Computed values

Within PBEsol, a (100) slab of tetragonal ScV2 intermetallic in I4/mmm, tetragonal (slab thickness = 7.9 Å) is found to have a work function of 3.25 eV. The (110) surface of YAg2In in Fm-3m (9.7 Å film) was studied in LDA, where its work function equals 4.18 eV. The (100) surface of HfNbAg in P4/nmm (8.5 Å film) was studied in r2SCAN+D3(BJ)-ATM+SOC, where its work function equals 3.66 eV. A (110) slab of orthorhombic Zr2InAl intermetallic in Pmmm, orthorhombic (slab thickness = 5.0 Å) was studied in SG4, where its work function equals 4.13 eV. Within BEEF-vdW, a 2D sheet of AgBrCl (remark: doubtful) is found to have a work function of 6.58 eV. tetragonal yttrium cobalt silicide YCo2Si2 (100) in I4/mmm, tetragonal (slab thickness = 7.7 Å) was studied in MS-B86bl, where its work function equals 4.10 eV. Within HISS, a (110) film of Zr3Te (about 10 Å thick) is found to have a work function of 3.77 eV. Within MS-B86bl, a (10-11) thin film of IrRh2In4 intermetallic (with a thickness of about 8 Å, orientation given in the ordered crystal's own axes) is found to have a work function of 3.96 eV. Within HISS, a (111) slab of cubic Mn3Ir intermetallic in Pm-3m, cubic (slab thickness = 4.1 Å) (remark: doubtful) is found to have a work function of 4.51 eV. Within r2SCAN+SOC, cubic zirconium indium nitride Zr6In2N (111) in Fm-3m, cubic (slab thickness = 20.6 Å) is found to have a work function of 4.14 eV. monoclinic titanium iridium germanide Ti2IrGe2 (001) in C2/m, monoclinic (slab thickness = 8.4 Å) was studied in r2SCAN+SOC, where its work function equals 4.16 eV. Within r2SCAN, trigonal strontium silver copper antimonide SrAgCu2Sb2 (10-10) in P-3m1, trigonal (slab thickness = 3.8 Å) (remark: doubtful) is found to have a work function of 4.21 eV.